trigonal ordered AgGaS0.5Se1.5 [P3m1, No. 156] / r²SCAN+D4 / density of states within about 0.2 eV of the Fermi level 0.223 states/eV per atom
tetragonal Sr2HfRuO6 [P4/mmm, No. 123] / rVV10 / net moment 0.21 μB per atom